crystal  space group  case  method  remark  result
Al1 Ga1 N1 P1  P3m1, no. 156  uniaxial [0001] strain of +3%  GGA-PBEsol  -  frequency of the lowest Γ-point optical mode (negative values denote imaginary frequencies) 113.8 cm^-1
Cs2CdCl2Br2  I4/mmm  -  GGA-PBEsol  -  calculated Eg (direct) 3.057 eV
Au1 O2 Rb5 Te1  P4/mmm, no. 123  -  r2SCAN meta-GGA  -  frequency of the lowest Γ-point optical mode (negative values denote imaginary frequencies) 45.28 cm^-1
Al4 As3 N1  Amm2, no. 38  +1% (010) biaxial strain  GGA-PBEsol  doubtful: the average over energy may be far from the value at the Fermi level itself, and can even change the other way  DOS within ~0.2 eV of EF 0.137 states/eV per atom
Cr1 Pb1 S2  R-3m, no. 166  -  AM05  -  total magnetic moment per atom 0.70 Bohr magnetons per atom
Al2 In1 P2 Sb1  Imm2, no. 44  -  GGA-PBEsol  -  VRH shear modulus G 34.25 GPa; E_VRH 87.92 GPa; polycrystalline Poisson's ratio ν (Hill average) 0.284; empirical Vickers hardness estimate 5.171 GPa; polycrystalline P-wave velocity 5.335 km s⁻¹
Li2CN2  I4/mmm  -  GW (G₀W₀@PBE)  -  calculated Eg (direct) 5.909 eV
Al1 As5 Ga2 In2  Imm2, no. 44  -  r2SCAN meta-GGA  without LO-TO splitting  maximum zone-center phonon frequency (no LO-TO splitting) 347 cm^-1
Ge1 Si3 Ta1 Ti1  C2, no. 5  -  r2SCAN-L  doubtful: it includes the strain energy of another functional's geometry  formation energy from the elements -0.33 eV atom⁻¹
stannite Cu2HgSiTe4  -  -  GGA-PBEsol  doubtful: the gap is so narrow that the bands may be crossed or inverted  calculated energy gap 0.05 eV
Cu1 Ir1 Rh1 W1  F222, no. 22  -  MS2  -  DOS within ~0.4 eV of EF 0.457 states/eV per atom
Au1 Ca1 Ni1 Si2  I-4m2, no. 119  -  GGA-PBEsol  -  second-order elastic constant C33 200.3 GPa; second-order elastic constant C44 56.73 GPa; polycrystalline Poisson's ratio ν (Hill average) 0.314; polycrystalline P-wave velocity 5.019 km s⁻¹; vt (polycrystal) 2.615 km s⁻¹; θD from elastic constants 341.0 K